DFT results

Task: estimate the r2SCAN+rVV10 with HSE06 band edges result for beryllium incorporated on the indium sublattice in cubic indium phosphide (F-43m) (defect formation energy minimized over growth conditions).
Answer: formation energy (EF = Eg/2) 0.58 eV